RbCu2VS4 (space group Ama2); r2SCAN with spin-orbit coupling; r2SCAN spin splitting at the valence band maximum 1 meV; r2SCAN Rashba coefficient α<sub>R</sub> at the valence band maximum 0.07 eV Å; uniaxial share of the spin texture around the valence band maximum, calculated with r2SCAN 96 %; overall weight of one spin axis in the VB-edge spin texture with the r2SCAN meta-GGA 57 %; r²SCAN spin-splitting energy ΔE at the CBM 6 meV
tetragonal AgAlSiTe<sub>4</sub> (space group I-4); HSE06 hybrid DFT; calculated smallest direct gap 1.22 eV
rhombohedral MgAl<sub>2</sub>Se<sub>4</sub> (space group R-3m); DD-r2SCANH with spin-orbit coupling; calculated bandgap energy 2.67 eV
orthorhombic CaFe<sub>2</sub>Se<sub>4</sub> (space group Cmmm); r2SCAN meta-GGA; magnetic moment per atom 0.00 μ_B/atom
trigonal Mn<sub>2</sub>RuBe<sub>3</sub> (space group P-3m1); r2SCAN meta-GGA; ρ<sub>calc</sub> 6.20 g/cc; E<sub>compound</sub> − E<sub>competing</sub> phases 84 meV/atom; cohesive energy 4.27 eV/atom; density of states at the Fermi energy 0.32 per eV per atom
tetragonal MgGeP<sub>2</sub> (space group I-42d); r2SCAN+rVV10; formation enthalpy -0.39 eV/atom
orthorhombic CrSbO<sub>4</sub> (space group Cmmm); r2SCAN+U; shear modulus G 119 GPa; Young's modulus 304 GPa
hexagonal MgCo<sub>3</sub>B<sub>2</sub> (space group P6/mmm); r2SCAN meta-GGA; ρ<sub>calc</sub> 6.22 g/cc; E<sub>compound</sub> − E<sub>competing</sub> phases 16 meV/atom; cohesive energy 4.89 eV/atom; density of states at the Fermi energy 0.26 per eV per atom
BaMg4Si3 (space group P4/mmm); GGA-PBE; shear modulus G 42 GPa; Young's modulus 99 GPa
tetragonal La<sub>2</sub>Re<sub>4</sub>AlSi<sub>3</sub>C<sub>2</sub> (space group P4mm); r2SCAN meta-GGA; magnetic moment per atom 0.00 μ_B/atom
Ag2Cr3(P2S6)S4 (space group C2); r2SCAN+rVV10; ρ<sub>calc</sub> 3.58 g/cc; E<sub>compound</sub> − E<sub>competing</sub> phases 94 meV/atom; cohesive energy 3.80 eV/atom
hexagonal BaPt<sub>3</sub>CuAu (space group P-6m2); r2SCAN meta-GGA; magnetic moment per atom 0.00 μ_B/atom
GdPaO4 (space group R-3m); GGA-PBE; maximum local magnetic moment 6.83 μ_B; saturation magnetisation μ_0M_s 0.00 T; energetic preference for ferromagnetism over the lowest-lying alternative ordering -2 meV per magnetic atom
NaCl-type TlI; an optimally tuned hybrid with spin-orbit coupling; calculated bandgap energy 2.74 eV [measured: TlI (Cmcm): band gap = 2.79 eV]
trigonal Si<sub>4</sub>BiAs<sub>3</sub> (space group P-3m1); HSE06 hybrid DFT; calculated smallest direct gap 0.73 eV
cubic GdCu<sub>4</sub>Au (space group F-43m); r2SCAN meta-GGA; calculated bandgap energy 0.00 eV